a-InGaZnO₄ model prepared by cooling at 3 K/ps, O atom (bonded to 3 Ga; 2.69 Å from the defect) at an O vacancy holding one H (charge -1; as H on metal; the missing O was bonded to 2 Ga and 2 Zn; nearest metals Zn at 1.3 Å, Zn at 1.6 Å, Ga at 2.3 Å, In at 2.8 Å and Ga at 3.2 Å) by r2SCAN (remark: such values missed their lab check; a learned potential made the glass; it may ionize in a larger cell; metals trap two of the electrons, and in HSE06 such forms are almost never as stable as charge +1) => electric quadrupole coupling constant C_Q of the O-17 nucleus 5.88 MHz, asymmetry parameter η of the electric field gradient tensor 0.20